Relaxed structures from a DFT study of these cases:
- HfCl4 adsorbed on a full inhibitor layer of butylsilane (bound by SiH3(nBu) → SiC4H11* + ½ H2; 6.1 per nm²) on bare Cu(111)
- the reaction HfCl4 → HfCl3* + Cl* at a full inhibitor layer of butylsilane (bound by SiH3(nBu) → SiC4H11* + ½ H2; 6.1 per nm²) on bare Cu(111)
- the reaction Cu-[C4H11Si]* + HfCl4 → Cu-HfCl3* + [C4H11Si]Cl at a full inhibitor layer of butylsilane (bound by SiH3(nBu) → SiC4H11* + ½ H2; 6.1 per nm²) on bare Cu(111)
- HfCl4 adsorbed on a full inhibitor layer of butylsilane (bound by SiH3(nBu) → SiC4H11* + ½ H2; 6.1 per nm²), less one molecule per cell, on bare Cu(111)
- the reaction Cu-[C4H11Si]* + HfCl4 → Cu-HfCl3* + [C4H11Si]Cl at a full inhibitor layer of butylsilane (bound by SiH3(nBu) → SiC4H11* + ½ H2; 6.1 per nm²), less one molecule per cell, on bare Cu(111)

They can include metastable forms and reference structures, such as a clean host or a free molecule. Learned potentials proposed many of the starting structures, and made any amorphous part.

A slab (C32Cl4Cu108H88HfSi8), relaxed in r2SCAN+rVV10 with the first 54 atoms held:
241
Lattice="13.0813 0 0 -6.5407 11.3288 0 0 0 32.5" pbc="T T F"
Cu 2.907 0 6
Cu 7.267 0 6
Cu 11.628 0 6
Cu 0.727 1.259 6
Cu 5.087 1.259 6
Cu 9.448 1.259 6
Cu -1.454 2.518 6
Cu 2.907 2.518 6
Cu 7.267 2.518 6
Cu 0.727 3.776 6
Cu 5.087 3.776 6
Cu 9.448 3.776 6
Cu -1.454 5.035 6
Cu 2.907 5.035 6
Cu 7.267 5.035 6
Cu -3.634 6.294 6
Cu 0.727 6.294 6
Cu 5.087 6.294 6
Cu -1.454 7.553 6
Cu 2.907 7.553 6
Cu 7.267 7.553 6
Cu -3.634 8.811 6
Cu 0.727 8.811 6
Cu 5.087 8.811 6
Cu -5.814 10.07 6
Cu -1.453 10.07 6
Cu 2.907 10.07 6
Cu 1.454 0 8.056
Cu 5.814 0 8.056
Cu 10.174 0 8.056
Cu -0.727 1.259 8.056
Cu 3.634 1.259 8.056
Cu 7.994 1.259 8.056
Cu 1.454 2.518 8.056
Cu 5.814 2.518 8.056
Cu 10.174 2.518 8.056
Cu -0.727 3.776 8.056
Cu 3.634 3.776 8.056
Cu 7.994 3.776 8.056
Cu -2.907 5.035 8.056
Cu 1.454 5.035 8.056
Cu 5.814 5.035 8.056
Cu -0.727 6.294 8.056
Cu 3.634 6.294 8.056
Cu 7.994 6.294 8.056
Cu -2.907 7.553 8.056
Cu 1.454 7.553 8.056
Cu 5.814 7.553 8.056
Cu -5.087 8.811 8.056
Cu -0.727 8.811 8.056
Cu 3.634 8.811 8.056
Cu -2.907 10.07 8.056
Cu 1.454 10.07 8.056
Cu 5.814 10.07 8.056
Cu 2.185 1.253 10.081
Cu 6.551 1.254 10.092
Cu 10.907 1.254 10.082
Cu -0.021 2.522 10.115
Cu 4.356 2.52 10.083
Cu 8.705 2.513 10.128
Cu 2.16 3.773 10.102
Cu 6.522 3.766 10.119
Cu 10.877 3.766 10.116
Cu 0.017 5.03 10.094
Cu 4.378 5.033 10.093
Cu 8.736 5.031 10.092
Cu -2.195 6.291 10.118
Cu 2.166 6.288 10.124
Cu 6.525 6.294 10.117
Cu -0.015 7.539 10.117
Cu 4.346 7.542 10.119
Cu 8.708 7.546 10.123
Cu -2.163 8.804 10.094
Cu 2.196 8.805 10.093
Cu 6.558 8.807 10.091
Cu -4.379 10.06 10.103
Cu -0.018 10.068 10.118
Cu 4.338 10.067 10.118
Cu -2.183 11.313 10.083
Cu 2.166 11.321 10.126
Cu 6.52 11.31 10.114
Cu 2.909 0.022 12.116
Cu 0.755 1.254 12.088
Cu 5.074 1.255 12.095
Cu 9.487 1.254 12.14
Cu 2.91 2.488 12.116
Cu -1.433 5.024 12.1
Cu 2.926 4.993 12.112
Cu 7.279 5.024 12.102
Cu -3.614 8.843 12.113
Cu 0.738 8.813 12.101
Cu 5.109 8.811 12.1
Cu 7.271 0 12.183
Cu -1.443 2.523 12.178
Cu 7.269 2.512 12.19
Cu 0.759 3.72 12.2
Cu 5.081 3.731 12.186
Cu 9.453 3.75 12.197
Cu -3.627 6.322 12.184
Cu 0.732 6.303 12.192
Cu 5.093 6.301 12.194
Cu -1.448 7.539 12.189
Cu 2.915 7.52 12.182
Cu 7.273 7.537 12.186
Cu -5.784 10.118 12.202
Cu -1.458 10.111 12.192
Cu 2.913 10.092 12.2
Cu 5.096 11.32 12.172
Si -0.169 4.978 14.032
Si 8.535 5.045 14.038
Si 1.994 8.791 14.035
Si 6.378 8.854 14.031
Si 6.24 1.249 14.08
Si 10.802 1.252 14.106
H 0.822 3.785 14.085
H 9.536 3.882 14.133
Si 4.181 4.979 14.054
H 0.831 6.138 14.146
H -3.552 6.215 14.124
H 2.994 7.625 14.122
Si -2.358 8.855 14.055
H -1.316 9.971 14.15
H 2.991 9.959 14.126
H -5.725 10.064 14.07
H 5.225 3.868 14.16
H 5.124 6.186 14.159
H -1.411 7.654 14.169
H 7.385 7.709 14.167
H 7.206 0.096 14.299
H 11.773 0.104 14.306
H -1.318 2.413 14.293
H 7.196 2.419 14.277
H 4.433 0.377 15.514
H 4.431 2.131 15.509
H 9.032 0.38 15.577
C 5.085 1.255 15.586
C 9.688 1.255 15.633
H 9.025 2.125 15.569
H 4.737 9.713 15.641
H 2.67 3.992 15.724
H -1.801 4.13 15.652
H 6.942 4.193 15.693
C 3.239 4.929 15.692
C -1.11 4.979 15.668
C 7.611 5.061 15.683
H 2.493 5.731 15.67
H -1.739 5.877 15.668
H 6.958 5.941 15.683
H 0.424 7.892 15.686
H 4.804 7.966 15.667
H -4.042 8.112 15.678
C 1.072 8.776 15.682
C -3.297 8.915 15.694
C 5.43 8.866 15.663
H 0.398 9.64 15.689
H -3.868 9.852 15.722
H 4.75 5.967 16.837
H -1.782 7.885 16.842
C 5.845 1.26 16.912
H 0.396 4.048 16.916
H 9.156 4.179 16.917
C -0.247 4.937 16.928
C 4.131 5.066 16.925
C 8.5 5.058 16.925
H 0.433 5.798 16.947
H 9.171 5.926 16.909
H 2.636 7.923 16.911
H 6.974 8.06 16.948
C -2.404 8.785 16.927
C 1.962 8.789 16.923
C 6.291 8.918 16.924
H 2.615 9.67 16.91
H 6.931 9.809 16.909
H 6.512 0.388 16.958
H 11.111 0.393 17.018
C 10.445 1.264 16.958
H 6.509 2.134 16.954
H 11.105 2.139 17.011
H 4.838 4.229 16.97
H -1.699 9.624 16.969
H 4.285 0.384 18.111
H 8.846 0.387 18.099
C 4.944 1.26 18.145
H 4.285 2.137 18.11
H 8.836 2.135 18.088
C 9.501 1.265 18.157
H -1.741 4.05 18.189
H 7.005 4.208 18.209
C -1.092 4.933 18.197
C 3.343 5.138 18.229
C 7.682 5.071 18.212
H -1.77 5.794 18.177
H 2.623 5.962 18.161
H 7.032 5.954 18.208
H -3.909 7.888 18.167
H 0.495 7.899 18.211
H 4.768 8.062 18.173
C -3.192 8.714 18.232
C 1.145 8.782 18.211
C 5.443 8.925 18.192
H 0.469 9.645 18.204
H 4.793 9.806 18.179
H 2.742 4.228 18.344
H -3.796 9.623 18.344
Cl 0.987 1.267 18.615
H 4.889 6.199 19.319
H -1.641 7.661 19.324
C 5.747 1.261 19.44
C 4.237 5.332 19.447
C -2.297 8.526 19.45
H 6.395 0.382 19.5
C 10.236 1.278 19.488
H 6.392 2.143 19.5
H 0.425 4.106 19.498
H 9.15 4.158 19.526
C -0.267 4.953 19.475
C 8.526 5.055 19.479
H 0.341 5.859 19.546
H 9.194 5.92 19.52
H 2.657 7.937 19.523
H 6.877 8.006 19.546
C 1.991 8.802 19.477
C 6.266 8.911 19.471
H 2.616 9.698 19.519
H 6.955 9.76 19.494
H 10.885 0.404 19.585
H 10.872 2.163 19.576
H 4.877 4.461 19.61
H -1.659 9.4 19.61
H 5.104 1.26 20.323
H 9.547 1.277 20.336
H -0.898 4.902 20.365
H 7.9 5.075 20.374
H 3.651 5.49 20.353
H -2.881 8.369 20.357
H 1.365 8.789 20.372
H 5.633 8.961 20.36
Hf 1.38 1.265 20.894
Cl 2.619 3.101 21.501
Cl -3.943 10.744 21.499
Cl -0.578 1.276 22.1

A slab (C32Cl4Cu108H88HfSi8), relaxed in r2SCAN+rVV10 with the first 54 atoms held:
241
Lattice="13.0813 0 0 -6.5407 11.3288 0 0 0 32.5" pbc="T T F"
Cu 2.907 0 6
Cu 7.267 0 6
Cu 11.628 0 6
Cu 0.727 1.259 6
Cu 5.087 1.259 6
Cu 9.448 1.259 6
Cu -1.454 2.518 6
Cu 2.907 2.518 6
Cu 7.267 2.518 6
Cu 0.727 3.776 6
Cu 5.087 3.776 6
Cu 9.448 3.776 6
Cu -1.454 5.035 6
Cu 2.907 5.035 6
Cu 7.267 5.035 6
Cu -3.634 6.294 6
Cu 0.727 6.294 6
Cu 5.087 6.294 6
Cu -1.454 7.553 6
Cu 2.907 7.553 6
Cu 7.267 7.553 6
Cu -3.634 8.811 6
Cu 0.727 8.811 6
Cu 5.087 8.811 6
Cu -5.814 10.07 6
Cu -1.453 10.07 6
Cu 2.907 10.07 6
Cu 1.454 0 8.056
Cu 5.814 0 8.056
Cu 10.174 0 8.056
Cu -0.727 1.259 8.056
Cu 3.634 1.259 8.056
Cu 7.994 1.259 8.056
Cu 1.454 2.518 8.056
Cu 5.814 2.518 8.056
Cu 10.174 2.518 8.056
Cu -0.727 3.776 8.056
Cu 3.634 3.776 8.056
Cu 7.994 3.776 8.056
Cu -2.907 5.035 8.056
Cu 1.454 5.035 8.056
Cu 5.814 5.035 8.056
Cu -0.727 6.294 8.056
Cu 3.634 6.294 8.056
Cu 7.994 6.294 8.056
Cu -2.907 7.553 8.056
Cu 1.454 7.553 8.056
Cu 5.814 7.553 8.056
Cu -5.087 8.811 8.056
Cu -0.727 8.811 8.056
Cu 3.634 8.811 8.056
Cu -2.907 10.07 8.056
Cu 1.454 10.07 8.056
Cu 5.814 10.07 8.056
Cu 2.176 1.248 10.077
Cu 6.544 1.249 10.082
Cu 10.897 1.249 10.075
Cu -0.027 2.515 10.109
Cu 4.349 2.516 10.077
Cu 8.7 2.506 10.127
Cu 2.153 3.766 10.096
Cu 6.518 3.759 10.115
Cu 10.872 3.759 10.111
Cu 0.01 5.024 10.091
Cu 4.37 5.028 10.087
Cu 8.729 5.025 10.089
Cu -2.201 6.286 10.112
Cu 2.158 6.283 10.119
Cu 6.519 6.288 10.114
Cu -0.02 7.533 10.112
Cu 4.34 7.534 10.112
Cu 8.702 7.538 10.117
Cu -2.17 8.799 10.088
Cu 2.189 8.799 10.089
Cu 6.552 8.801 10.088
Cu -4.388 10.055 10.098
Cu -0.025 10.064 10.111
Cu 4.33 10.063 10.11
Cu -2.189 11.306 10.078
Cu 2.163 11.316 10.124
Cu 6.514 11.305 10.109
Cu 2.901 0.016 12.106
Cu 0.747 1.249 12.087
Cu 5.068 1.248 12.08
Cu 2.903 2.483 12.107
Cu -1.443 5.014 12.094
Cu 2.917 4.987 12.101
Cu 7.274 5.017 12.098
Cu -3.625 8.836 12.101
Cu 0.728 8.809 12.092
Cu 5.094 8.811 12.087
Cu 9.49 1.249 12.151
Cu 7.265 2.503 12.182
Cu 11.629 2.511 12.165
Cu 0.752 3.712 12.194
Cu 5.077 3.724 12.177
Cu 9.447 3.745 12.196
Cu -3.634 6.317 12.177
Cu 0.723 6.298 12.19
Cu 5.084 6.298 12.188
Cu -1.458 7.533 12.182
Cu 2.907 7.515 12.178
Cu 7.264 7.532 12.184
Cu -5.793 10.116 12.198
Cu -1.465 10.105 12.186
Cu 2.904 10.087 12.198
Cu 0.724 11.326 12.171
Cu 5.085 11.321 12.16
Si -0.184 4.969 14.022
Si 4.174 4.969 14.039
Si 8.533 5.042 14.031
Si 1.975 8.783 14.026
Si 6.349 8.85 14.014
Si -2.375 8.854 14.043
H -5.748 10.061 14.05
Si 6.225 1.243 14.068
Si 10.839 1.248 14.13
H 0.812 3.776 14.066
H 5.229 3.862 14.131
H 9.539 3.879 14.113
H 0.827 6.127 14.115
H -3.555 6.212 14.127
H 5.117 6.178 14.147
H 2.978 7.617 14.106
H 7.368 7.705 14.129
H -1.324 9.969 14.126
H 2.975 9.951 14.116
H -1.431 7.652 14.171
H 7.185 0.09 14.306
H 7.18 2.413 14.271
H 11.792 0.099 14.378
H -1.299 2.409 14.369
H 4.398 0.381 15.486
H 9.014 0.374 15.547
H 4.408 2.133 15.487
H 9.009 2.121 15.543
C 9.669 1.249 15.618
C 5.056 1.254 15.564
H 4.769 7.949 15.637
H 4.728 9.696 15.648
H 2.677 3.961 15.708
H -1.801 4.142 15.67
H 6.964 4.15 15.688
C 3.237 4.903 15.679
C -1.107 4.989 15.67
C 7.606 5.038 15.676
H 2.484 5.698 15.661
H -1.734 5.888 15.668
H 6.926 5.897 15.674
H 0.386 7.894 15.667
H -4.077 8.147 15.664
C 1.047 8.768 15.67
C 5.409 8.839 15.651
C -3.324 8.942 15.675
H 0.387 9.642 15.679
H -3.885 9.885 15.684
H 4.736 5.953 16.831
H 6.468 0.375 16.942
C 5.803 1.247 16.896
H 0.411 4.068 16.91
H 9.186 4.215 16.909
C -0.232 4.956 16.923
C 4.127 5.044 16.914
C 8.493 5.065 16.921
H 0.447 5.818 16.929
H 9.125 5.962 16.913
H -1.847 7.906 16.869
H 2.581 7.877 16.911
H 6.927 7.97 16.925
C -2.447 8.823 16.921
C 1.931 8.76 16.917
C 6.272 8.85 16.911
H 2.607 9.624 16.907
H 6.94 9.72 16.906
H 11.055 0.383 17.039
C 10.39 1.254 16.964
H 6.467 2.12 16.954
H 11.048 2.13 17.037
H 4.842 4.215 16.959
H -1.723 9.646 16.951
H 4.225 0.364 18.06
H 8.764 0.374 18.061
C 4.888 1.236 18.118
C 9.418 1.252 18.141
H 4.234 2.116 18.087
H 8.756 2.123 18.058
H 2.6 5.918 18.144
H 4.711 8.04 18.145
H -1.712 4.073 18.204
H 7.047 4.13 18.201
C -1.065 4.958 18.201
C 7.671 5.032 18.205
C 3.331 5.103 18.214
H -1.743 5.819 18.185
H 6.97 5.875 18.197
H 0.426 7.917 18.195
H -3.985 7.992 18.168
C -3.257 8.81 18.214
C 1.106 8.778 18.199
C 5.424 8.871 18.179
H 0.458 9.663 18.189
H 4.814 9.781 18.182
H 2.742 4.184 18.322
H -3.851 9.731 18.277
Cl 0.906 1.203 18.74
H 4.846 6.188 19.325
C 5.67 1.212 19.425
C 4.212 5.305 19.44
H -1.765 7.77 19.397
H 6.33 0.341 19.469
C 10.116 1.26 19.491
H 6.3 2.102 19.52
H 0.466 4.139 19.495
H 9.191 4.213 19.52
C -0.226 4.986 19.471
C 8.513 5.069 19.472
H 0.381 5.894 19.531
H 9.124 5.975 19.515
H 2.581 7.883 19.519
H 6.813 7.863 19.515
C -2.391 8.664 19.458
C 1.946 8.771 19.468
C 6.248 8.798 19.456
H 2.602 9.645 19.51
H 6.975 9.612 19.493
H 10.758 0.381 19.607
H 10.755 2.141 19.594
H 4.87 4.447 19.599
H -1.725 9.523 19.578
H 5.013 1.177 20.297
H 9.405 1.265 20.32
H 3.616 5.441 20.343
H 5.618 8.863 20.346
H -0.851 4.941 20.367
H 7.886 5.047 20.367
H -2.998 8.586 20.36
H 1.318 8.783 20.362
Hf 1.236 1.314 21.026
Cl 2.734 2.981 21.526
Cl -4.416 10.668 21.794
Cl -0.729 1.728 22.146

A slab (C32Cl4Cu108H88HfSi8), relaxed in r2SCAN+rVV10 with the first 54 atoms held:
241
Lattice="13.0813 0 0 -6.5407 11.3288 0 0 0 32.5" pbc="T T F"
Cu 2.907 0 6
Cu 7.267 0 6
Cu 11.628 0 6
Cu 0.727 1.259 6
Cu 5.087 1.259 6
Cu 9.448 1.259 6
Cu -1.454 2.518 6
Cu 2.907 2.518 6
Cu 7.267 2.518 6
Cu 0.727 3.776 6
Cu 5.087 3.776 6
Cu 9.448 3.776 6
Cu -1.454 5.035 6
Cu 2.907 5.035 6
Cu 7.267 5.035 6
Cu -3.634 6.294 6
Cu 0.727 6.294 6
Cu 5.087 6.294 6
Cu -1.454 7.553 6
Cu 2.907 7.553 6
Cu 7.267 7.553 6
Cu -3.634 8.811 6
Cu 0.727 8.811 6
Cu 5.087 8.811 6
Cu -5.814 10.07 6
Cu -1.453 10.07 6
Cu 2.907 10.07 6
Cu 1.454 0 8.056
Cu 5.814 0 8.056
Cu 10.174 0 8.056
Cu -0.727 1.259 8.056
Cu 3.634 1.259 8.056
Cu 7.994 1.259 8.056
Cu 1.454 2.518 8.056
Cu 5.814 2.518 8.056
Cu 10.174 2.518 8.056
Cu -0.727 3.776 8.056
Cu 3.634 3.776 8.056
Cu 7.994 3.776 8.056
Cu -2.907 5.035 8.056
Cu 1.454 5.035 8.056
Cu 5.814 5.035 8.056
Cu -0.727 6.294 8.056
Cu 3.634 6.294 8.056
Cu 7.994 6.294 8.056
Cu -2.907 7.553 8.056
Cu 1.454 7.553 8.056
Cu 5.814 7.553 8.056
Cu -5.087 8.811 8.056
Cu -0.727 8.811 8.056
Cu 3.634 8.811 8.056
Cu -2.907 10.07 8.056
Cu 1.454 10.07 8.056
Cu 5.814 10.07 8.056
Cu 2.171 1.247 10.09
Cu 6.553 1.249 10.088
Cu 10.894 1.249 10.07
Cu -0.019 2.505 10.122
Cu 4.344 2.515 10.076
Cu 8.7 2.516 10.127
Cu 10.885 3.745 10.121
Cu 2.151 3.773 10.092
Cu 6.514 3.755 10.109
Cu 0.011 5.036 10.086
Cu 4.379 5.038 10.092
Cu 8.74 5.031 10.086
Cu -2.193 6.281 10.129
Cu 2.167 6.295 10.119
Cu 6.525 6.301 10.114
Cu -0.014 7.538 10.115
Cu 8.705 7.544 10.134
Cu 4.353 7.556 10.148
Cu -2.169 8.792 10.102
Cu 2.2 8.802 10.09
Cu 6.543 8.788 10.075
Cu -4.379 10.049 10.104
Cu -0.024 10.063 10.114
Cu 4.353 10.076 10.141
Cu -2.2 11.31 10.079
Cu 2.162 11.309 10.125
Cu 6.52 11.323 10.108
Cu 0.728 1.238 12.134
Cu 5.067 1.243 12.06
Cu 9.467 1.253 12.108
Cu 2.909 2.516 12.088
Cu -1.434 4.983 12.112
Cu 2.907 4.999 12.093
Cu 7.258 5.023 12.056
Cu 0.749 8.81 12.092
Cu 7.252 10.062 12.114
Cu -3.638 11.311 12.115
Cu 11.63 0.036 12.225
Cu 7.268 2.521 12.206
Cu 11.62 2.474 12.222
Cu 0.722 3.74 12.164
Cu 5.07 3.722 12.178
Cu 9.465 3.732 12.187
Cu -3.625 6.316 12.183
Cu 0.734 6.288 12.195
Cu 5.097 6.311 12.197
Cu -1.437 7.525 12.188
Cu 2.922 7.524 12.194
Cu 7.275 7.551 12.224
Cu -3.616 8.837 12.158
Cu 5.133 8.853 12.169
Cu -1.468 10.105 12.177
Cu 2.934 10.113 12.195
Cu 0.727 11.304 12.188
H -1.167 7.655 13.929
Si 6.241 1.238 14.023
H 9.541 3.873 14.01
Si 4.149 5.019 14.024
Si 8.477 4.999 13.973
H 5.184 6.178 14.009
H 9.458 6.186 14.035
Si 2.036 8.839 14.007
H 7.259 2.388 14.13
Si -0.179 4.957 14.064
H 3.054 7.679 14.05
Si -2.29 8.74 14.076
H 3.042 10.018 14.055
H 7.219 0.072 14.195
H 0.841 3.829 14.174
H 5.144 3.868 14.166
H 0.771 6.155 14.169
H 7.462 7.682 14.165
Si 6.436 8.829 14.152
Cl 1.867 1.224 14.257
Si 11.373 1.198 14.292
H -1.383 9.941 14.281
H 7.313 9.984 14.62
H 12.099 0.001 15.084
H -0.675 2.093 15.054
H 9.119 0.645 15.192
H 9.432 2.362 15.276
H -2.181 5.407 15.435
H 4.499 0.434 15.533
C 9.883 1.382 15.46
C 5.187 1.281 15.584
H 4.556 2.175 15.553
H 6.961 4.001 15.584
C -1.229 4.913 15.637
C 7.544 4.928 15.607
H 6.807 5.736 15.577
H 4.748 7.65 15.554
H 2.459 4.391 15.665
C 3.234 5.162 15.668
H 2.702 6.12 15.659
H 0.642 7.847 15.715
C 5.404 8.51 15.713
C 1.163 8.81 15.672
H 0.382 9.577 15.652
H -1.475 3.856 15.785
H -3.105 7.196 15.751
C -2.999 8.284 15.767
H -4.013 8.68 15.847
H 4.737 9.368 15.856
Hf 0.501 0.776 16.369
H 6.877 7.399 16.848
H 6.617 0.318 16.872
C 6.02 1.238 16.863
C 10.299 1.237 16.915
H 6.747 2.057 16.85
H 9.158 4.241 16.874
C 4.101 5.039 16.922
C 8.366 4.998 16.891
H 0.485 5.285 16.931
C -0.589 5.485 16.906
H 4.939 5.739 16.869
H -0.687 6.57 16.89
H 2.832 8.221 16.919
H -1.173 8.262 16.926
C 2.049 8.985 16.906
H 2.571 9.949 16.858
Cl -4.095 10.985 16.935
H 4.554 4.042 16.959
H 8.877 5.965 16.958
C 6.274 8.307 16.957
C -2.167 8.703 16.98
H 7.004 9.118 17.048
H -1.991 9.781 16.969
H 10.695 0.231 17.067
H 11.125 1.935 17.127
Cl 1.122 2.83 17.216
H 8.71 2.41 17.767
H 8.474 0.685 17.89
C 9.228 1.471 17.975
H 6.953 3.865 18.05
C 5.194 1.314 18.143
H 4.555 2.204 18.108
C 7.495 4.814 18.129
H 6.724 5.587 18.129
H 4.507 0.468 18.172
H -1.181 3.852 18.166
H 2.439 4.637 18.219
C -1.234 4.945 18.179
H -2.298 5.194 18.176
C 3.314 5.286 18.21
H 2.921 6.31 18.199
H 4.778 7.395 18.199
H 0.721 7.945 18.228
C 5.465 8.242 18.247
H -3.911 8.515 18.225
C 1.243 8.908 18.198
H 0.46 9.675 18.17
C -2.841 8.293 18.29
H 4.835 9.134 18.31
H -2.763 7.207 18.396
Cl 12.769 0.076 18.474
C 6.033 1.32 19.414
C 9.786 1.496 19.392
H 6.712 2.175 19.448
C 8.267 4.863 19.439
C -0.582 5.467 19.45
H 2.622 10.018 19.449
H 6.642 0.415 19.49
H 10.54 2.28 19.506
H 4.501 4.022 19.512
H 9.022 4.076 19.486
C 4.116 5.044 19.483
H 0.478 5.201 19.482
H -0.653 6.555 19.515
H 6.947 7.244 19.487
C 6.332 8.146 19.494
C -2.264 8.975 19.523
C 2.079 9.071 19.457
H -2.422 10.055 19.477
H 10.269 0.554 19.65
H 4.97 5.718 19.566
H 8.782 5.82 19.559
H 2.816 8.27 19.552
H -1.19 8.801 19.616
H 7.004 9.003 19.565
H 8.993 1.68 20.12
H 5.398 1.365 20.301
H 7.6 4.737 20.294
H -1.057 5.051 20.341
H 3.494 5.189 20.369
H 5.722 8.125 20.4
H -2.74 8.609 20.435
H 1.454 9.054 20.352
